Simulation summary

Al₃₂Zn₈Ni₁₆La₈C (Fmmm, no. 69), no spin by DFT-r2SCAN -> calculated VBM–CBM gap 0.00 eV
Cu₂PbSiS₄ (P3₂21, no. 154) by DFT-HSE06 -> calculated VBM–CBM gap 2.30 eV; vs measured: Cu2PbSiS4 (α, trigonal): band gap = 1.69 eV